DFT results

Within harmonic transition-state theory on RPBE//rev-vdW-DF2, the surface step Ir(COD)* + O* → Ir* + cyclo[CH(O)CH2CH2CHCHCH2CH2CH]* on Ir(100) (cod: 1,5-cyclooctadiene) (remark: only an estimate, as no saddle converged) is found to have a lg(kf/s⁻¹) at 200 °C, site-normalised, unit coverages of -17.5, a lg(kf/s⁻¹) at 300 °C, site-normalised, unit coverages of -12.4, a lg(kf/s⁻¹) at 400 °C, site-normalised, unit coverages of -8.7 and a lg(k_rev/s⁻¹) at 300 °C, site-normalised, unit coverages of 4.9. (CH3)2NNH2* → N(CH3)2* + NH2* on C6H6-precovered Mo(110) (1.7 C6H6/nm²) (1.75 nm² cell) was studied in harmonic transition-state theory on RPBE//rev-vdW-DF2 (remark: may be too fast, as any rise to the separated fragments isn't counted), where its lg(k_fwd/s⁻¹) at 200 °C equals 11.5, its lg(k_fwd/s⁻¹) at 300 °C equals 11.9 and its lg(k_fwd/s⁻¹) at 400 °C equals 12.1. the reaction Rh(C2H4)2(Cp)* → Rh(C2H4)2* + (Cp)* on Rh(111) precovered with 1.3 (Cp) per nm² (1.57 nm² cell) was studied in harmonic transition-state theory on rev-vdW-DF2 (remark: this method missed its lab check on clean surfaces' barriers; the path may rise further; only an estimate, as no saddle converged; may be too fast, as any rise to the separated fragments isn't counted), where its lg(k_fwd/s⁻¹) at 200 °C equals 8.5, its lg(k_fwd/s⁻¹) at 300 °C equals 9.4 and its lg(k_fwd/s⁻¹) at 400 °C equals 9.9. Within harmonic transition-state theory on optB88-vdW//rev-vdW-DF2, the dissociation of adsorbed HCOOH into adsorbed COOH and H on Ru(0001) with 1.9 preadsorbed Cp ligands per nm² (1.59 nm² cell) (remark: the same calculation in rev-vdW-DF2 missed its lab check on clean surfaces' barriers) is found to have a lg(k_fwd/s⁻¹) at 200 °C of 10.1, a lg(k_fwd/s⁻¹) at 300 °C of 10.5, a lg(k_fwd/s⁻¹) at 400 °C of 10.8 and a lg(k_rev/s⁻¹) at 300 °C, site-normalised, unit coverages of 3.0. surface Ni(CO)4 splitting into Ni(CO)3 and CO, all adsorbed, on Al/Ni-terminated NiAl(110) precovered with 2.1 CH3CH(CH2)CH3 per nm² (0.94 nm² cell) was studied in harmonic transition-state theory on optB88-vdW//rev-vdW-DF2 (remark: the same calculation in rev-vdW-DF2 missed its lab check on clean surfaces' barriers; an adsorbed state may be short-lived; no saddle, as the path falls straight to the products; may be too fast, as any rise to the separated fragments isn't counted), where its lg(k_fwd/s⁻¹) at 200 °C equals 12.3, its lg(k_fwd/s⁻¹) at 300 °C equals 12.4 and its lg(k_fwd/s⁻¹) at 400 °C equals 12.5. the reaction Hf(CpH)(NH2)CpCl* → Hf(CpH)(NH2)(Cp)* + Cl* on Hf/N-terminated HfN(100) was studied in harmonic transition-state theory on optB88-vdW//rev-vdW-DF2 (remark: the same calculation in rev-vdW-DF2 missed its lab check on barriers), where its lg(k_fwd/s⁻¹) at 200 °C equals 10.0, its lg(k_fwd/s⁻¹) at 300 °C equals 10.6, its lg(k_fwd/s⁻¹) at 400 °C equals 10.9 and its lg(k_rev/s⁻¹) at 300 °C, site-normalised, unit coverages equals 9.7. Within harmonic transition-state theory on RPBE//rev-vdW-DF2, the reaction AlH3(N(CH3)3)* → AlH3* + N(CH3)3* on Al-terminated RuAl(100) precovered with 5.6 Cl per nm² (1.07 nm² cell) (remark: the search may have missed a lower arrangement of the layer; no saddle, and the path may rise further; may be too fast, as any rise to the separated fragments isn't counted) is found to have a lg(k_fwd/s⁻¹) at 200 °C of 5.7, a lg(k_fwd/s⁻¹) at 300 °C of 7.2, a lg(k_fwd/s⁻¹) at 400 °C of 8.2 and a log10 of the probability of reaction per impinging gas molecule at 300 °C, provided the layer does not block it of 0.0. Within harmonic transition-state theory on r2SCAN+rVV10//rev-vdW-DF2, the reaction AlCpCl* → AlCl* + (Cp)* on Al/Cu-terminated η2-CuAl(001) (axes b < c < a) (remark: the same calculation in rev-vdW-DF2 missed its lab check on barriers) is found to have a lg(k_fwd/s⁻¹) at 200 °C of 7.5, a lg(k_fwd/s⁻¹) at 300 °C of 8.2, a lg(k_fwd/s⁻¹) at 400 °C of 8.8 and a lg(k_rev/s⁻¹) at 300 °C, site-normalised, unit coverages of 7.8.